interstitial Al in amorphous SiO2 (Fermi level at mid-gap) was studied in r2SCAN+rVV10 on r2SCAN geometries (remark: not checked against measurements; a learned potential made the glass), where its equilibrium charge state equals 1 e.
Within HSE06 on r2SCAN geometries, Pt substituting for Si at the 90° Shockley partial in cubic Si (Fd-3m, #227) (Burgers vector 1/6⟨112⟩, line along ⟨110⟩, glide plane (111), core structure: glide set, with the double-period reconstruction, one defect per 15.4 Å of line) (remark: not checked against measurements) is found to have an equilibrium charge state q at the dislocation core for E_F = E_VBM + E_g/2 of 0.00 e, an equilibrium charge state q in the bulk for E_F = E_VBM + E_g/2 of 0.00 e, a charge transition level ε(0/-1) at the dislocation core, relative to the bulk VBM of 0.83 eV, a charge transition level ε(-1/-2) at the dislocation core, relative to the bulk VBM of 0.91 eV, a bulk defect level (+2/+1) above E_v of 0.07 eV and a bulk defect level (+1/0) above E_v of 0.35 eV.
Within HSE06 on r2SCAN geometries, interstitial Bi in amorphous Si3N4 (Fermi level at mid-gap) (remark: not checked against measurements; a learned potential made the glass; the guest binds to a flaw of the glass in some cells) is found to have an equilibrium charge state of 1 e.
amorphous SiOₓ (x = 1.5) containing one interstitial Cu atom (Fermi level at mid-gap) was studied in r2SCAN+rVV10 on r2SCAN geometries (remark: not checked against measurements; the glass is a bond-switching model), where its equilibrium charge state equals 0.00 e.
a single Sn atom inserted into an organosilicate glass network (SiCOH) with a 2:3 ratio of methyl groups to Si atoms (Fermi level at mid-gap) was studied in r2SCAN+rVV10 on r2SCAN geometries (remark: not checked against measurements; the glass is a bond-switching model; a higher charge may be more stable; no lower charge was tried), where its equilibrium charge state equals 0.00 e.
one K interstitial in porous carbon-doped oxide (SiCOH) with a methyl-to-Si ratio of 2/3 (Fermi level at mid-gap) was studied in HSE06 on r2SCAN geometries (remark: not checked against measurements; the glass is a bond-switching model), where its equilibrium charge state equals 1 e.
Within HSE06 on r2SCAN geometries, carbon interstitial at the 90-degree Si-core basal-plane Shockley partial in hexagonal SiC (P63mc, #186) (4H polytype, Burgers vector 1/3⟨1-100⟩, line along ⟨11-20⟩, glide plane (0001), core structure: glide set, with the double-period reconstruction, one defect per 12.3 Å of line) (remark: not checked against measurements) is found to have an equilibrium charge state q at the dislocation core for E_F = E_VBM + E_g/2 of 0.00 e, an equilibrium charge state q in the bulk for E_F = E_VBM + E_g/2 of 0.00 e, a charge transition level ε(+2/+1) at the dislocation core, relative to the bulk VBM of 0.89 eV, a charge transition level ε(+1/0) at the dislocation core, relative to the bulk VBM of 1.54 eV, a charge transition level ε(0/-1) at the dislocation core, relative to the bulk VBM of 2.27 eV and a charge transition level ε(-1/-2) at the dislocation core, relative to the bulk VBM of 2.59 eV.
Within DD-PBE0 on r2SCAN geometries, an extra Ga atom in amorphous Si3N4 (Fermi level at mid-gap) (remark: not checked against measurements; a learned potential made the glass; the guest binds to a flaw of the glass in some cells) is found to have an equilibrium charge state of 1 e.
Within HSE06 on r2SCAN geometries, an extra Cu atom in amorphous As2Se3 (Fermi level at mid-gap) (remark: the same calculation in r2SCAN missed its lab check; a learned potential made the glass; no lower charge was tried; the guest binds to a flaw of the glass in some cells) is found to have an equilibrium charge state of -1 e.
Within HSE06 on r2SCAN geometries, H_i at the 30° Ga-core Shockley partial in cubic GaAs (F-43m, #216) (Burgers vector 1/6⟨112⟩, line along ⟨110⟩, glide plane (111), core structure: glide set, with its core atoms paired along the line, one defect per 16.0 Å of line) (remark: not checked against measurements) is found to have an equilibrium charge state q at the dislocation core for E_F = E_VBM + E_g/2 of 1 e, an equilibrium charge state q in the bulk for E_F = E_VBM + E_g/2 of 1 e and a bulk defect level (+1/-1) above E_v of 0.91 eV.
interstitial Be in amorphous Al2O3 (Fermi level at mid-gap) was studied in HSE06 on r2SCAN geometries (remark: not checked against measurements; a learned potential made the glass), where its equilibrium charge state equals 2 e.
Within r2SCAN+rVV10 on r2SCAN geometries, interstitial Cu in amorphous GeSe2 (Fermi level at mid-gap) (remark: not checked against measurements; a learned potential made the glass; no lower charge was tried; the guest binds to a flaw of the glass in some cells) is found to have an equilibrium charge state of -1 e.
Within PBEsol on r2SCAN geometries, interstitial Zn in a-SiCN:H with 21 at.% H (Fermi level at mid-gap) (remark: not checked against measurements; the glass is a bond-switching model; no lower charge was tried; the guest binds to a flaw of the glass in some cells) is found to have an equilibrium charge state of 0.00 e.
Within HSE06 on r2SCAN geometries, interstitial Li in amorphous MgAl2O4 (Fermi level at mid-gap) (remark: not checked against measurements; a learned potential made the glass) is found to have an equilibrium charge state of 1 e.
Within r2SCAN+rVV10 on r2SCAN geometries, interstitial La in a-Si:H with 10 at.% H (Fermi level at mid-gap) (remark: not checked against measurements; a learned potential made the glass) is found to have an equilibrium charge state of 1 e.
interstitial Ru in amorphous Si4O5N2 (Fermi level at mid-gap) was studied in DD-PBE0 on r2SCAN geometries (remark: not checked against measurements; a learned potential made the glass), where its equilibrium charge state equals 0.00 e.
Within HSE06 on r2SCAN geometries, Fe on Al's site at the threading screw (c-type) dislocation in AlN (P63mc) (Burgers vector [0001], line along [0001], lowest core structure found, one defect per 10.0 Å of line) (remark: not checked against measurements) is found to have an equilibrium charge state q at the dislocation core for E_F = E_VBM + E_g/2 of 0.00 e, an equilibrium charge state q in the bulk for E_F = E_VBM + E_g/2 of 0.00 e, a charge transition level ε(0/-1) at the dislocation core, relative to the bulk VBM of 2.84 eV, a charge transition level ε(-1/-2) at the dislocation core, relative to the bulk VBM of 3.90 eV, a bulk defect level (+1/0) above E_v of 0.39 eV and a bulk defect level (0/-1) above E_v of 3.36 eV.
one extra Sb atom in organosilicate glass (SiCOH) with a 1:1 methyl:Si ratio (Fermi level at mid-gap) was studied in PBEsol on r2SCAN geometries (remark: not checked against measurements; the glass is a bond-switching model), where its equilibrium charge state equals 0.00 e.
Within HSE06 on r2SCAN geometries, an added Cd atom in a-SiN:H (H content 20 at.%) (Fermi level at mid-gap) (remark: not checked against measurements; the glass is a bond-switching model; no lower charge was tried) is found to have an equilibrium charge state of 0.00 e.
interstitial Al in a-SiCN:H with 21 at.% H (Fermi level at mid-gap) was studied in r²SCAN (remark: not checked against measurements; the glass is a bond-switching model; no lower charge was tried; the guest binds to a flaw of the glass in some cells; an electronic state is unsure), where its equilibrium charge state equals 0.00 e.
interstitial Na in amorphous Si3N4 (Fermi level at mid-gap) was studied in HSE06 on r2SCAN geometries (remark: not checked against measurements; a learned potential made the glass; the guest binds to a flaw of the glass in some cells), where its equilibrium charge state equals 1 e.
interstitial Sc in a-SiCN:H with 39 at.% H (Fermi level at mid-gap) was studied in PBEsol on r2SCAN geometries (remark: not checked against measurements; the glass is a bond-switching model), where its equilibrium charge state equals 1 e.
Within HSE06 on r2SCAN geometries, interstitial Sc in amorphous Al2O3 (Fermi level at mid-gap) (remark: not checked against measurements; a learned potential made the glass) is found to have an equilibrium charge state of 3 e.
an extra Sb atom in organosilicate glass (SiCOH) with CH2 as a quarter of its bridges (Fermi level at mid-gap) was studied in HSE06 on r2SCAN geometries (remark: not checked against measurements; the glass is a bond-switching model), where its equilibrium charge state equals 0.00 e.